## hexagonal wurtzite Al₀.₈₃Sc₀.₁₇N with compensating cation and N vacancies at sublattice site fractions of 2.08% and 2.08% respectively, 0 GPa, one Al₃₉Sc₈N₄₇ quasirandom supercell, lowest of the unconstrained ferroelectric switching paths found, 48 formula units
r2SCAN+rVV10 results
remark: not checked against measurements
activation barrier for ferroelectric switching: 65.3 meV per formula unit

## polar orthorhombic (Pca21) HfO₂ with Co on 6.25% of the cation sites and compensating vacancies on 3.12% of the O sites, fully relaxed, one Hf₃₀Co₂O₆₂ SQS, uniform shift-across (SA) switching path through Pbcm, O passing through the cation planes
GGA-PBEsol results
remark: not checked against measurements
activation barrier for ferroelectric switching: 145.8 meV per formula unit
energy of the polarization-reversed state with respect to the starting state, for a fixed dopant arrangement: 0.1 meV per formula unit
ferroelectric polarization P_s along c, half of the total reversal 2P_s: 65.8 μC cm⁻²

## wurtzite GaN with Ca on 33.3% of the cation sites and Ta on 16.7% of the cation sites, stress-free, one quasi-random Ga24Ca16Ta8N48 cell, lowest unconstrained path found for polarization reversal in 48 formula units
r2SCAN+rVV10 results
remark: not checked against measurements
activation barrier for ferroelectric switching: 31.7 meV per formula unit

## (Ca, Si)-codoped w-AlN with Ca on 8.33% and Si on 8.33% of cation sites, (0001) film, +1% biaxial strain, Al₄₀Ca₄Si₄N₄₈ SQS cell, homogeneous polarization switching via the h-BN-like structure
r2SCAN+rVV10 results
remark: not checked against measurements
activation barrier for ferroelectric switching: 391.7 meV per formula unit
energy of the polarization-reversed state with respect to the starting state, for a fixed dopant arrangement: 2.3 meV per formula unit
ferroelectric polarization P_s along c, half of the total reversal 2P_s: 128.1 μC cm⁻²